## monolayer MoS2 stacked on monolayer WTe2
r2SCAN+rVV10 results
interface binding energy: 17.7 meV/Å²
interlayer separation: 3.63 Å
interfacial dipole shift: 0.115 eV

## Pm-3m HfIr3(110) on Pnma GdScO3(100)
r2SCAN+rVV10 with HSE06 band edges results
remark: this method failed a lab check: a barrier's change between two metals on one substrate; 4f levels left out
barrier height ΦBn: 2.75 eV
barrier height ΦBp: 3.54 eV

## P42/mnm TaO2(101)/Pca21 ZrO2(210), lattice match 2
r2SCAN+rVV10 results
remark: this method failed a lab check: work of separation
interface separation energy: 2.24 J m-2

## Pnma CaTiO3(010) on I4/mmm K2HgO2(001)
r2SCAN+rVV10 results
interface separation energy: 1.60 J m-2
shortest interfacial contact distance: 2.17 Å
interface dipole (ID): 4.29 eV

## Pm-3m ThTe(110) on Pm-3m Ca3PN(110)
r2SCAN+rVV10 with HSE06 band edges results
remark: this method failed a lab check: a barrier's change between two metals on one substrate
barrier height ΦBn: 0.493 eV
barrier height ΦBp: 1.13 eV

## Im-3m Mo(100)/I41/a HfGeO4(001)
r2SCAN+rVV10 results
remark: this method failed a lab check: work of separation
interface separation energy: 2.51 J m-2

## Fm-3m Pb(111)/I41/amd YVO4(100)
r2SCAN+rVV10 results
remark: this method failed a lab check: work of separation
interface separation energy: 0.446 J m-2

## β-AlGaO3/β-Al0.75In0.25GaO3 on β-Ga2O3(−201)
a dielectric-dependent hybrid with spin–orbit coupling results
remark: this method failed a lab check: barrier for holes
ΔEv (β-AlGaO3 relative to β-Al0.75In0.25GaO3): -0.238 eV